| compound | space group | method | heat of formation [eV atom⁻¹] | observed |
|---|---|---|---|---|
| Sr2Sb2O5 | P21/m | r²SCAN | -2.31 | - |
| K₂ReN₃ | Cmcm, no. 63 | r2SCAN+rVV10 | -0.45 | - |
| YZr₃Pt₄Sn₃Sb | P-43m, no. 215 | r²SCAN | -1.18 | - |
| LaSbSiO₆ | P312, no. 149 | HSE06 | -2.56 | - |
| Sc₂TlC | R-3m, no. 166 | r²SCAN | -0.64 | - |
| Hf2CBi | R-3m | r²SCAN | -0.61 | - |
| B2O3 | Cc | r²SCAN | -2.43 | B2O3 (phase not stated): formation enthalpy = -302 kcal/mol (298 K, crystalline) |
| AuBe₂ | P6₃/mmc, no. 194 | r²SCAN | -0.08 | - |
| PdP | P63/mmc | r²SCAN | -0.25 | - |
| W2As4Te3Se | Pm | r2SCAN+rVV10 | -0.11 | - |
| LuHfN2 | R-3m | r²SCAN | -2.03 | - |
| NbGe₂ | Cmcm, no. 63 | r²SCAN | -0.19 | NbGe2 (hexagonal, P6222): formation enthalpy = -87.1 kJ/mol (298 K, derived from disproportionation temperature and thermodynamic data) |